YCuMgTe3 in P21/m
functional: r2SCAN+rVV10
elastic constant (C11): 68.0 GPa
elastic constant (C12): 23.4 GPa
elastic constant (C13): 38.9 GPa
elastic constant (C22): 116 GPa
elastic constant (C23): 34.3 GPa
elastic constant (C33): 52.4 GPa

monoclinic BaBiO3 in C2/m
functional: r2SCAN meta-GGA
elastic constant (C11): 199 GPa
elastic constant (C12): 68.0 GPa
elastic constant (C13): 90.3 GPa
elastic constant (C22): 192 GPa
elastic constant (C23): 88.9 GPa
elastic constant (C33): 192 GPa